Calculated properties

When the dissociation of Al(acac)* into Al* and acac* on Ru(10-11) (acac: acetylacetonate) is calculated with r2SCAN+rVV10//rev-vdW-DF2 (remark: the same calculation in rev-vdW-DF2 missed its lab check; the barrier may be too low, as DFT didn't follow the whole path), the activation energy from the adsorbed reactant is 1.46 eV.
We ran RPBE//rev-vdW-DF2 on the splitting of surface-bound SiF<sub>2</sub> into adsorbed SiF and one fluorine adatom on the silicon-terminated (111) face of C54-structure TiSi<sub>2</sub> precovered with 17.6 extra silicon atoms per square nanometer (lateral cell area: 1.36 nm²) (remark: the surface itself rearranges; the layer rearranges into a lower form than its reference; the layer has a lower arrangement that the search missed; the barrier may be far too high, as the path may not begin at the reactant's lowest pose; the search may have missed a lower arrangement of the layer) and found that its activation energy from the adsorbed reactant is 1.76 eV and its E<sub>a</sub>,rev (from separately adsorbed products) is 1.35 eV.
When Ir(211): cyclo[CH<sub>2</sub>CH<sub>2</sub>CH<sub>2</sub>CH<sub>2</sub>CH<sub>2</sub>CH<sub>2</sub>CH<sub>2</sub>CH]* → cyclo[CH<sub>2</sub>CH<sub>2</sub>CH<sub>2</sub>CH<sub>2</sub>CH<sub>2</sub>CH<sub>2</sub>CHCH]* + H* is calculated with r2SCAN+rVV10//rev-vdW-DF2 (remark: the same calculation in rev-vdW-DF2 missed its lab check), the activation energy from the adsorbed reactant is 0.34 eV.
When *CO<sub>2</sub> → *CO + *O over Mo(110) is calculated with r2SCAN+rVV10//rev-vdW-DF2 (remark: the same calculation in rev-vdW-DF2 missed its lab check), the activation energy from the adsorbed reactant is 0.30 eV and the TS energy vs. gas-phase reactant is -1.47 eV.
When scission of surface-bound CH<sub>3</sub>CH(CH<sub>2</sub>)NC(CH<sub>3</sub>)NC(CH<sub>2</sub>)CH<sub>2</sub> into surface-bound CH<sub>3</sub>C(N)NC(CH<sub>2</sub>)CH<sub>2</sub> and CH<sub>3</sub>CHCH<sub>2</sub> on Cu(111) is calculated with rev-vdW-DF2 (remark: this method missed its lab check), the activation energy from the adsorbed reactant is 1.29 eV.
When the reaction (Cp)* → CHCHCHCHCH* on Rh(111) precovered with 3.0 I per nm² (lateral cell area: 1.01 nm²) is calculated with RPBE//rev-vdW-DF2, the activation energy from the adsorbed reactant is 1.38 eV, the reverse activation barrier from the adsorbed product is 0.73 eV and the transition-state energy relative to that on the clean surface, both referenced to the gas phase is 0.42 eV.
We ran rev-vdW-DF2 on the reaction CH3CHCH2* → CH3CHCH* + H* on Co(0001) (remark: this method missed its lab check) and found that its activation energy from the adsorbed reactant is 0.50 eV and its TS energy vs. gas-phase reactant is -0.65 eV.
When the reaction SiO* → O* + Si* on Mo/Si-terminated tetragonal MoSi2(110) is calculated with RPBE//rev-vdW-DF2, the activation energy from the adsorbed reactant is 0.25 eV and the TS energy vs. gas-phase reactant is -1.47 eV.
We ran RPBE//rev-vdW-DF2 on the reaction Me-amd* → CH3NC(CH3)NCH2* + H* on Ni-terminated δ-Ni2Si(100) (axes b < a < c) (Me-amd: N,N'-dimethylacetamidinate) and found that its activation energy from the adsorbed reactant is 0.94 eV.
When the reaction CH2C* → CH2* + C* on Ni/Si-terminated NiSi(010) (axes b < a < c) is calculated with rev-vdW-DF2 (remark: this method missed its lab check), the activation energy from the adsorbed reactant is 1.87 eV.